## iron(III) niobate [C2/m, #12]
r2SCAN results
remark: not the ground state
highest spin magnetic moment among all atomic sites: 4.016 μ_B

## Al2 Co2 Cu1(110) [I4/mmm, #139], film thickness 8.0 Å
rMS-RPBEl results
density of states within about 0.2 eV of the Fermi energy: 0.525 states/eV per atom
spin polarization near EF: -23.38 %
highest spin magnetic moment among all atomic sites: 1.508 μ_B

## Ge1 Pd2 Se6 Si1 [Cm, #8]
LDA results
calculated band gap: 0.72 eV

## Mg1 P1 Se3, free-standing 2D crystal
r2SCAN results
conduction band minimum below the vacuum level: 3.78 eV

## In5 La1 Li1 [P4/mmm, #123]
optPBE-vdW results
density of states within about 0.4 eV of the Fermi energy: 0.444 states/eV per atom

## LaRhP [I41md], (110) surface, 5.8 Å film
r2SCAN results
density of states within about 0.2 eV of the Fermi energy: 0.579 states/eV per atom

## 2H-WS2 [P63/mmc], C substituting for S, 1 in 16
r2SCAN+D3(BJ) results
length of lattice vector a: 3.169 angstrom
unit-cell parameter c: 12.33 angstrom
⟨d⟩ from the doped site to its 3 NNs: 2.026 angstrom
per-atom volume change ΔV/V0: -0.452 %

## TiMo2Al8 [Cm], Cr substituting for Mo (next to 12 Al), 1 in 10
r2SCAN results
density of states within about 0.4 eV of the Fermi energy: 0.421 states/eV per atom

## In2 Mg3 Pd4 [P-3m1, #164], Sn_In, 1 out of 8
r2SCAN results
length of lattice vector a: 4.529 angstrom
unit-cell parameter c: 8.613 angstrom
⟨d⟩ from the doped site to its 14 NNs: 2.980 angstrom
per-atom volume change ΔV/V0: 0.057 %

## Mo5 Ta2 Ti2 [Fmm2, #42]
PET-OMat-S (machine-learned potential) results
shear modulus (VRH average): 49.25 GPa
Young's modulus (Voigt–Reuss–Hill average): 136.3 GPa
ω_max(Γ) of the simulation cell: 248.7 1/cm
E_mix (ref. Ti4Mo5 and Ta4Mo5, both Fmmm): 3.260 meV atom⁻¹
Poisson's ratio (Voigt–Reuss–Hill average): 0.384
longitudinal sound velocity vl (polycrystalline): 4.975 km s⁻¹

## Al3 As5 In5 P3 [Pm, #6], Te_As (site 5 of 5), 1 out of 10
r2SCAN results
remark: doubtful
energy of substitution: 1.14 eV

## C1 Sn1 Ti2 [C2/m, #12]
HSE12s results
Debye temperature from elastic wave velocities: 449.7 K

## Ga3 Zn7 [P-1, #2], Ga_Zn^{0} (site 3 of 4), 30-atom supercell
mBEEF results
density of states within about 0.4 eV of the Fermi energy: 0.267 states/eV per atom

## Ge7 Sn1 [R3, #146]
vdW-DF3-opt2 results
density of states within about 0.4 eV of the Fermi energy: 0.250 states/eV per atom

## C3 Nb1 Ta2 W1 [R3m, #160]
PBEsol results
E_form: -0.48 eV atom⁻¹

## Cu2 Hf1 S3(110) [C2/m, #12], film thickness 10.8 Å
HSE06 results
calculated band gap: 1.82 eV